Calculated properties

Task: estimate the r2SCAN+rVV10//rev-vdW-DF2 result for CH2CH* → CH2C* + H* on the Mo/Si-terminated (110) surface of tetragonal MoSi2 (remark: the same calculation in rev-vdW-DF2 missed its lab check).
Answer: energy barrier for the surface reaction from the adsorbed initial state 0.50 eV

Task: estimate the rev-vdW-DF2 result for the elementary step CH3CCHC(CH2)O* + * → CH3CCHC(CH)O* + H* on Mo(321) (remark: this method missed its lab check).
Answer: energy barrier for the surface reaction from the adsorbed initial state 0.74 eV

Task: estimate the optB88-vdW//rev-vdW-DF2 result for the reaction CH2C* → CHC* + H* on Rh(111) (remark: the same calculation in rev-vdW-DF2 missed its lab check).
Answer: energy barrier for the surface reaction from the adsorbed initial state 1.34 eV

Q: What does optB88-vdW//rev-vdW-DF2 give for Co(CH2CHCH2)* → Co(CH2CHCH)* + H* on Si-precovered Co/Si-terminated CoSi(100) (15.4 Si/nm²) (lateral cell area: 1.17 nm²) (remark: the same calculation in rev-vdW-DF2 missed its lab check on clean surfaces' barriers; the surface itself rearranges; the layer rearranges into a higher form than its reference, and a lower one may exist; the barrier may be too low, as DFT didn't follow the whole path)?
A: The energy barrier for the surface reaction from the adsorbed initial state is 1.33 eV and the reverse activation barrier from the separately adsorbed products is 1.18 eV.

Task: estimate the rev-vdW-DF2 result for the surface reaction CH3CH2CH2* → CH3CHCH2* + H* on the Ni-terminated δ-Ni2Si(100) surface (axes b < a < c) (remark: this method missed its lab check).
Answer: energy barrier for the surface reaction from the adsorbed initial state 0.15 eV

Task: estimate the rev-vdW-DF2 result for the reaction Ir(Me-amd)(CO)2* → Ir(Me-amd)(CO)* + CO* on Al/Ir-terminated IrAl(110) (Me-amd: N,N'-dimethylacetamidinate) (remark: this method missed its lab check).
Answer: energy barrier for the surface reaction from the adsorbed initial state 0.40 eV and saddle-point energy with respect to the gaseous reactant -2.64 eV

Task: estimate the optB88-vdW//rev-vdW-DF2 result for the reaction Si3H8* → SiH3SiH2SiH2* + H* on Si-terminated TiSi(210) (axes b < c < a) (remark: the same calculation in rev-vdW-DF2 missed its lab check; an adsorbate has partly split; it probably has a faster way to split).
Answer: energy barrier for the surface reaction from the adsorbed initial state 0.28 eV

Q: What does r2SCAN+rVV10//rev-vdW-DF2 give for the reaction SiCl2OC(CH3)(CHC(CH3)(O))* → acac* + SiCl2* on Si-terminated CoSi2(111) (acac: acetylacetonate) (remark: the same calculation in rev-vdW-DF2 missed its lab check)?
A: The energy barrier for the surface reaction from the adsorbed initial state is 0.81 eV.

Q: What does RPBE//rev-vdW-DF2 give for surface decomposition of Cu(C2H5)* to Cu* + C2H5* over Cu(111)?
A: The energy barrier for the surface reaction from the adsorbed initial state is 0.77 eV.

Task: estimate the optB88-vdW//rev-vdW-DF2 result for the reaction Ir(EtCp)(chd)* → Ir(chd)* + (EtCp)* on Ir(111) (chd: 1,3-cyclohexadiene) (remark: the same calculation in rev-vdW-DF2 missed its lab check; DFT didn't follow the whole path; the saddle is mainly another motion than the bond's breaking).
Answer: energy barrier for the surface reaction from the adsorbed initial state 0.55 eV and saddle-point energy with respect to the gaseous reactant -0.84 eV

Q: What does RPBE//rev-vdW-DF2 give for AlH(CH3)2Cl(a) → AlH(CH3)Cl(a) + CH3(a), θ-CuAl2(001), Al termination (remark: an adsorbate has partly split)?
A: The energy barrier for the surface reaction from the adsorbed initial state is 0.48 eV.

Task: estimate the rev-vdW-DF2 result for the reaction W(N(CH3)2)2* → W(N(CH3)2)* + N(CH3)2* on Si-terminated tetragonal WSi2(112) (remark: this method missed its lab check).
Answer: energy barrier for the surface reaction from the adsorbed initial state 0.41 eV